DFT results

Q: What does DFT-LDA give for GaPt$_{3}$Y$_{4}$ (Pmm2) (+2% biaxial strain in the (001) plane, other dimensions held)?
A: The DOS near E$_{F}$ (about ±0.2 eV) is 0.690 states/eV per atom.

Task: estimate the optPBE-vdW result for ZnFe$_{3}$ (Immm).
Answer: DOS near E$_{F}$ (about ±0.2 eV) 0.756 states/eV per atom, average electron speed at the Fermi level 2.886 10⁵ m/s, near-E$_{F}$ spin polarization -17.46 %, largest on-site spin moment 2.337 μ_B and relative total energy (Fm-3m phase taken as zero) -19.52 meV/atom

Task: estimate the OFR2 result for B19 PtTi (Pmma) (-2% biaxial strain in the (100) plane).
Answer: DOS near E$_{F}$ (about ±0.2 eV) 0.871 states/eV per atom and average electron speed at the Fermi level 3.827 10⁵ m/s

Task: estimate the DFT (PBEsol) result for AgCoBa$_{2}$N (P4/mmm).
Answer: DOS near E$_{F}$ (about ±0.2 eV) 0.461 states/eV per atom